First-principles data

When a normal Si-Si bond with an extra F atom near the interface of SiO2 on the (001) face of Si0.5Ge0.5 strained to Si (1.6 Å into the Si0.5Ge0.5 from interface 1) is calculated with r²SCAN (remark: one site in one model; its depth differs with its charge; the same calculation in HSE06 missed its lab check), the transition level above valence band of Si0.5Ge0.5 (+1/-1) is 0.11 eV.